a-SiO₂ with 4.1 F/nm², reaction MoOCl4 → MoOCl3* + Cl*, 1.45 nm² cell by optB88-vdW//r2SCAN+rVV10 (remark: r2SCAN+rVV10 missed its lab check on barriers; one patch of a glass that a learned potential made; the slab has a lower form) → activation barrier (from the adsorbed state) 2.76 eV, transition-state energy (relative to the separated reactants) 1.90 eV
bare Ru(10-10), reaction Hf(NMe2)4 → Hf(NMe2)3* + NMe2* (Hf(NMe2)4 = tetrakis(dimethylamido)hafnium), 0.92 nm² cell by r2SCAN+rVV10 (remark: this method missed its lab check on barriers; crowded by its periodic images; r2SCAN+rVV10's magnetism here may be an artefact) → transition-state energy (relative to the separated reactants) -4.01 eV
OH-terminated amorphous HfO₂ (6.7 groups/nm²) bearing O-Ru(PhEt)(Et-chd·H)* formed from Ru(PhEt)(Et-chd) and O-H*, reaction Ru(PhEt)(Et-chd·H)* + H2 → RuH(PhEt)* + Et-chd·H2, 1.19 nm² cell, gas at 10 Pa by transition-state theory on r2SCAN+rVV10 (remark: not checked against measurements; a lower path may exist; one patch of a glass that a learned potential made; the precursor's own reaction is doubtful; the saddle may be that of another motion) → Arrhenius activation energy of the reaction from the adsorbed state (250 °C) 1.07 eV, log10 of the prefactor of the reaction from the adsorbed state in s⁻¹ (250 °C) 11.9, log10 of the rate constant of the reaction from the adsorbed state in s⁻¹ (250 °C) 1.6, log10 of the reverse rate constant in s⁻¹ (250 °C) 12.3, log10 of the reaction probability per collision (250 °C) -11.3
F-covered TiN(111) with all sites of the next N plane occupied by F, reaction MoOCl4 → MoCl4* + O* (in which further bonds part too), 0.93 nm² cell by rev-vdW-DF2//r2SCAN+rVV10 (remark: r2SCAN+rVV10 missed its lab check on barriers; a structure isn't fully relaxed; includes a rearrangement of the surface; its electronic state is in doubt; other bonds change too; the path was followed in a higher electronic state; the saddle may be that of another motion) → activation barrier (from the adsorbed state) 0.39 eV
clean W(110), WF6 adsorbed on a full inhibitor layer of bis(dimethylamino)dimethylsilane (bound by SiMe2(NMe2)2 → SiC4H12N* + C2H6N*; 1.3 per nm²), 1.48 nm² cell by transition-state theory on optB88-vdW//r2SCAN+rVV10 (remark: not checked against measurements; the inhibitors move aside, over an unknown barrier; with estimated vibrations) → log10 of the rate constant of molecular desorption in s⁻¹ (250 °C) 12.5
clean Cu(111), reaction C8H18O3P* + H2 → OctPO3H2 + H* at a full inhibitor layer of octylphosphonic acid (bound by OctPO3H2 → PC8H18O3* + ½ H2; 5.4 per nm²), 1.48 nm² cell, gas at 10 Pa by transition-state theory on rev-vdW-DF2//r2SCAN+rVV10 (remark: r2SCAN+rVV10 missed its lab check on layers' densities and losses; a higher saddle may lie on the way; other bonds change too) → log10 of the net rate per site in s⁻¹, ignoring competing reactions (150 °C) -9.0, log10 of the net rate per site in s⁻¹, ignoring competing reactions (250 °C) -6.8, log10 of the net rate per site in s⁻¹, ignoring competing reactions (350 °C) -5.3, log10 of the net rate per site in s⁻¹, ignoring competing reactions (450 °C) -4.2